According to r2SCAN, against HSE06's band edges, the point defect $\mathrm{N_{O}}$ in moganite (silicon dioxide) in C2/c has a donor transition level below the conduction band minimum of 6.45 eV, a min(E$_{T}$ − E$_{V}$, E$_{C}$ − E$_{T}$) for the deepest defect level of 3.73 eV, an E$_{A}$ − E$_{V}$ of 3.73 eV, a defect capture barrier E$_{b}$ (classical) of 1.56 eV and an acceptor-related emission peak energy of 2.79 eV.
At the G0W0 from HSE06 (with r2SCAN's spin-orbit coupling added) level, Ba1 Ca1 Si1 in Pnma (start: HSE06) shows a lowest direct QP gap from one-shot GW on HSE06 with spin-orbit interaction included of 0.84 eV and a difference between the lowest direct and fundamental band gaps (E$_{dir}$ − E$_{g}$) from G₀W₀ on top of HSE06, including SOC of 0.00 eV.
According to vdW-DF3-opt2, InS (indium(II) sulfide) in P6$_{3}$/mmc has a formation energy from the elements of -0.5 eV atom⁻¹. Measurements on InS (Pnnm) find a formation enthalpy of -138.1 kJ/mol (298.15 K).
At the DFT-r2SCAN level, Al1 Cd2 Cu1 S4(102) in I$\bar{4}$2m shows an E$_{surf}$ of 0.6 J/m2.
According to DFT-r2SCAN, In6 O12 Re1 in R$\bar{3}$ has a cell volume per atom of 12 Å³ per atom.
According to DFT-r2SCAN, a dilute Sb solute in Nb5N6 in P63/mcm has a dissolution energy of antimony of 3.85 eV, a solution enthalpy ΔH$_{sol}$ of Sb at the solid solubility limit of 3.85 eV and a lattice volume change per dissolved antimony atom of 5.1 Å3.
At the r2SCAN+rVV10 level, Ag2 C2 O6 Zn1 in R$\bar{3}$ shows a formation energy from the elements of -1.2 eV atom⁻¹.
According to DFT-r2SCAN, As1 Ga2 Rh5(041) in Pbam has a work function Φ of 4.8 eV.
According to DFT-r2SCAN, Ac2 O6 Ru1 in P2$_{1}$/c has a modulus of elasticity in shear of 34 GPa and a modulus of elasticity of 89 GPa.
According to DFT-r2SCAN, the (010) surface of Na3SrTa4O12 in Amm2 has an E$_{surf}$ of 1.3 J/m2.
According to DFT-r2SCAN, C1 Er2 O1 in C2/c (remark: 4f moments left out) has a magnetic moment per atom of 0.0 μB per atom.
According to RPBE, Cu6 Si2 Zr1(113) in P4/mmm has an E$_{surf}$ of 1.2 J/m2.